Calculated properties

(0001)-oriented wurtzite-phase ZnO, surface-hydroxylated to 5.6 bridging OH groups/nm², surface Zn atom (bonded to 3 O; 1.5 Å below the adsorbate-free surface's top heavy atom) beside reacted AlMe2Cl (split into C2H6Al (on O) and Cl (on Zn)), surface coverage 0.92 nm⁻² by PBEsol ΔSCF on r2SCAN+rVV10 geometries (remark: its lab check passed, but had no case like this; the slab has an unscreened polarization field; the slab's own field lowers the top's lines by roughly 0.2 eV against the substrate's; its calibration, in a metal, may not carry over; other products may be lower) -> core-level Zn 2p3/2 binding energy (from the vacuum level of the adsorbate-free surface, calibrated to one measured line) 1024.76 eV
aqueous [AuBr3(H2O)], square planar, singlet by ωB97M-V/SMD//B3LYP-D4 with no outer waters -> intrinsic atomic orbital charge on Au 1.05 e, mean intrinsic atomic orbital charge per Br ligand -0.41 e, intrinsic atomic orbital charge on the water ligand 0.19 e, intrinsic atomic orbital charge on the most positive H 0.454 e